Calculated properties

| Crystal | Symmetry | System | Functional | Result |
|---|---|---|---|---|
| AlB6N6P | Fmm2 | - | GFN1-xTB (tight binding) | mean atomic volume 12 Å³/atom |
| orthorhombic NiCo2RuSi8 | Pmmm | (001) in-plane biaxial strain of -0.75% | DFT-r2SCAN | D(E) averaged from about 0.4 eV below to about 0.4 eV above E_F 0.319 states/eV per atom; average in-plane normal stress (+ tensile, − compressive) -2.233 GPa |